Computed values

1. gaseous YCl3(PH3), name: trichloro(phosphine)yttrium: ωB97M-V without VV10//ωB97X-D3(BJ) (remark: not checked against measurements) mean static electronic polarizability ⟨α⟩ 16.0 Å^3
2. GaN(0001), with three Cl for every four top Ga atoms, etch step *GaCl2 + *N + HF(g) + HF(g) → *GaCl2-F + *N-H + HF(g) (HF splitting its H-F bond over GaCl2 and N, with a second HF as the proton's relay), surface area of 1.05 nm² per cell: ωB97M-V//r²SCAN+rVV10 (remark: not checked against measurements; other bonds change too; the polar slab has an unscreened field; the product isn't quite the equation's) ΔEr from isolated reactants to desorbed products 0.70 eV, ΔE from separated reactants to adsorbed products, prior to desorption 0.64 eV